At the r2SCAN+rVV10 level, monoclinic La6Ge2PS3 (C2/m) shows an occupied Ge 4p band center relative to the Fermi level of -1.12 eV, an occupation n_3p per P atom of 3.8, an occupied P 3p band center relative to the Fermi level of -2.37 eV, an occupation n_3p per S atom of 4.6 and an occupied S 3p band center relative to the Fermi level of -4.08 eV.
According to r2SCAN+U+rVV10, Tl3CoBr6 (Cmc21) has an occupied Br 4p band center relative to the Fermi level of -1.95 eV.
According to DFT (r2SCAN), tetragonal AgNiLaP2 (P4/nmm) has an occupied Ag 4d band center relative to the Fermi level of -5.33 eV, an occupation n_3p per P atom of 3.8 and an occupied P 3p band center relative to the Fermi level of -3.93 eV.
According to DFT (r2SCAN), La2Ni3ZnAs4 (P-4m2) has an occupied Zn 3d band center relative to the Fermi level of -8.34 eV, an occupation n_4s per As atom of 1.6, an occupied As 4s band center relative to the Fermi level of -11.85 eV, an occupation n_4p per As atom of 3.8 and an occupied As 4p band center relative to the Fermi level of -4.20 eV.
According to DFT (r2SCAN), orthorhombic TiULiS4 (Imma) has an occupied S 3p band center relative to the Fermi level of -3.55 eV.
At the r2SCAN+rVV10 level, tetragonal Y5SiBi4 (I4/m) shows an occupied Bi 6p band center relative to the Fermi level of -1.79 eV.
According to DFT (r2SCAN), hexagonal Tb5Ge3C (P6_3/mcm) has an occupied C 2p band center relative to the Fermi level of -1.64 eV.
According to r2SCAN+rVV10, hexagonal TlNaTe2 (P-6m2) has an occupied Te 5p band center relative to the Fermi level of -2.36 eV.
According to r2SCAN+rVV10, orthorhombic Bi4La5S (Immm) has an occupied Bi 6p band center relative to the Fermi level of -2.15 eV, an occupation n_3p per S atom of 4.7 and an occupied S 3p band center relative to the Fermi level of -4.23 eV.
According to r2SCAN+rVV10, trigonal La3P2Te (P-3m1) has an occupied Te 5s band center relative to the Fermi level of -11.78 eV, an occupation n_5p per Te atom of 4.5 and an occupied Te 5p band center relative to the Fermi level of -3.47 eV.
At the r2SCAN+rVV10 level, Bi3SeS3 (P21/m) shows an occupied S 3p band center relative to the Fermi level of -3.60 eV.
At the DFT (r2SCAN) level, rhombohedral Ag4Te3S8 (R-3m) shows an occupied S 3p band center relative to the Fermi level of -3.50 eV.
At the DFT (r2SCAN) level, tetragonal AlFeCuSe4 (P4_122) shows an occupied Se 4p band center relative to the Fermi level of -3.43 eV.
According to r2SCAN+rVV10, hexagonal La3BaSe4 (P6_3/mmc) has an occupied Se 4p band center relative to the Fermi level of -4.22 eV.
At the DFT (r2SCAN) level, YFe2GaC (Cmcm) shows an occupied Ga 4p band center relative to the Fermi level of -2.84 eV, an occupation n_2p per C atom of 3.3 and an occupied C 2p band center relative to the Fermi level of -3.22 eV.
At the r2SCAN+rVV10 level, tetragonal BiLaSe (I4/mmm) shows an occupied Bi 6p band center relative to the Fermi level of -2.51 eV, an occupation n_4p per Se atom of 4.6 and an occupied Se 4p band center relative to the Fermi level of -2.97 eV.
According to r2SCAN+rVV10, tetragonal La5GeSe4 (I4/m) has an occupied Ge 4p band center relative to the Fermi level of -1.65 eV, an occupation n_4p per Se atom of 4.5 and an occupied Se 4p band center relative to the Fermi level of -4.30 eV.
At the r2SCAN+rVV10 level, tetragonal InAu2GeTe4 (I-4) shows an occupied Ge 4s band center relative to the Fermi level of -8.55 eV, an occupation n_4p per Ge atom of 2.2, an occupation n_5s per Te atom of 1.8, an occupied Te 5s band center relative to the Fermi level of -12.17 eV, an occupation n_5p per Te atom of 4.3 and an occupied Te 5p band center relative to the Fermi level of -3.70 eV.
According to r2SCAN+rVV10, monoclinic Bi2La4PTe (P2/m) has an occupied Bi 6p band center relative to the Fermi level of -2.05 eV, an occupation n_3p per P atom of 3.9, an occupied P 3p band center relative to the Fermi level of -2.55 eV, an occupation n_5s per Te atom of 1.6, an occupied Te 5s band center relative to the Fermi level of -12.06 eV and an occupation n_5p per Te atom of 4.4.
According to DFT (r2SCAN), tetragonal CuUAs2 (P4/nmm) has an occupied As 4s band center relative to the Fermi level of -11.41 eV, an occupation n_4p per As atom of 3.5 and an occupied As 4p band center relative to the Fermi level of -3.66 eV.
At the DFT (r2SCAN) level, tetragonal GaNi4Ca2As3 (P-4m2) shows an occupied As 4s band center relative to the Fermi level of -11.89 eV, an occupation n_4p per As atom of 4.1 and an occupied As 4p band center relative to the Fermi level of -4.13 eV.
According to r2SCAN+U+rVV10, tetragonal CuAgTl2Cl6 (I4/mmm) has an occupied Cu 3d band center relative to the Fermi level of -3.56 eV, an occupation n_3p per Cl atom of 5.5 and an occupied Cl 3p band center relative to the Fermi level of -2.52 eV.
According to DFT (r2SCAN), orthorhombic Mn2BiSe4 (Cmcm) has an occupied Se 4p band center relative to the Fermi level of -3.06 eV.
According to DFT (r2SCAN), monoclinic Sc5GeS5 (C2/m) has an occupied S 3p band center relative to the Fermi level of -4.36 eV.
According to DFT (r2SCAN), monoclinic NpCuSrSe4 (P2_1/m) has an occupied Se 4p band center relative to the Fermi level of -2.69 eV.
At the r2SCAN+rVV10 level, monoclinic La6As5Te (C2/m) shows an occupied As 4p band center relative to the Fermi level of -2.26 eV, an occupation n_5s per Te atom of 1.6, an occupied Te 5s band center relative to the Fermi level of -11.79 eV, an occupation n_5p per Te atom of 4.4 and an occupied Te 5p band center relative to the Fermi level of -3.55 eV.
According to r2SCAN+U+rVV10, monoclinic Cu3TlBr8 (Pm) has an occupied Br 4p band center relative to the Fermi level of -2.88 eV.
According to DFT (r2SCAN), monoclinic GaCu2Se3 (Cc) has an occupied Se 4p band center relative to the Fermi level of -3.41 eV.
At the r2SCAN+rVV10 level, Y6Sb3As2Te (C2/m) shows an occupied As 4s band center relative to the Fermi level of -11.04 eV, an occupation n_4p per As atom of 4.0, an occupied As 4p band center relative to the Fermi level of -2.95 eV, an occupation n_5s per Te atom of 1.6, an occupied Te 5s band center relative to the Fermi level of -12.58 eV and an occupation n_5p per Te atom of 4.5.
According to r2SCAN+rVV10, tetragonal Ga2GeTe4 (I-42m) has an occupied Ge 4p band center relative to the Fermi level of -3.86 eV, an occupation n_5s per Te atom of 1.7, an occupied Te 5s band center relative to the Fermi level of -11.86 eV, an occupation n_5p per Te atom of 4.2 and an occupied Te 5p band center relative to the Fermi level of -3.41 eV.
According to DFT (r2SCAN), orthorhombic Mn2ScBC (Cmcm) has an occupied C 2p band center relative to the Fermi level of -3.54 eV.
At the DFT (r2SCAN) level, cubic Cr2GeS4 (Fd-3m) shows an occupied S 3p band center relative to the Fermi level of -4.47 eV.